Calculated properties

Experimentally, Li (Im-3m) has a longitudinal speed of sound of 6.033 km/s and a transverse speed of sound of 2.8 km/s. Experimentally, Li (bcc, Im-3m) has a Poisson's ratio of 0.362 (298 K, annealed). Experimentally, Li (phase not stated) has a Debye temperature of 344 K (mostly from low-temperature calorimetry). Calculations on Li in I4/mmm with PBEsol yield an elastic constant C33 of 18.03 GPa, an elastic constant C44 of 10.20 GPa, a Voigt-Reuss-Hill Poisson ratio ν_VRH of 0.347, a longitudinal sound velocity vl (polycrystalline) of 5.899 km/s, a speed of sound (shear waves, polycrystal) of 2.857 km/s and an elastic-constant Debye temperature TD of 351.0 K.
With r2SCAN, we obtain for La3NiN3 in P4/mmm an elastic constant C33 of 274.2 GPa, an elastic constant C44 of 36.16 GPa, a Voigt-Reuss-Hill Poisson ratio ν_VRH of 0.307, a longitudinal sound velocity vl (polycrystalline) of 5.354 km/s, a speed of sound (shear waves, polycrystal) of 2.828 km/s and an elastic-constant Debye temperature TD of 362.1 K.